Calculated properties

* ferroelectric orthorhombic HfO₂, Y_{Hf}-Sr_{Hf}: HSE06 (remark: the host may rearrange around Sr_Hf–Y_Hf(+2); the host may rearrange around Sr_Hf(+2); the host may rearrange around Y_Hf(+1)) Eb (Fermi level at the host's own trapped hole's level, isolated defects minus complex) 0.12 eV
* α-Al2O3 [R-3c], C on Al's site next to Ge on Al's site: PBE0 Eb (C_{Al}• + Ge_{Al}• -> (C_{Al}–Ge_{Al})••, isolated defects minus complex) 0.47 eV, Eb (C_{Al}× + Ge_{Al}• -> (C_{Al}–Ge_{Al})•, isolated defects minus complex) 0.80 eV, Eb (C_{Al}′ + Ge_{Al}• -> (C_{Al}–Ge_{Al})×, isolated defects minus complex) 1.09 eV